DFT results

## gaseous SbH2(NiPr2)⁺, doublet, cation of: (diisopropylamido)dihydridoantimony
ωB97X-D3(BJ) results
remark: the ion is at best metastable
Hirshfeld charge on the Sb atom: 0.46 e
Hirshfeld charge on each lone H on the central Sb: -0.01 e
Hirshfeld charge on the diisopropylamido ligand: 0.57 e
Hirshfeld spin population on the Sb atom: 0.05
Hirshfeld spin population on each lone H on the central Sb: 0.03
Hirshfeld spin population on the diisopropylamido ligand: 0.91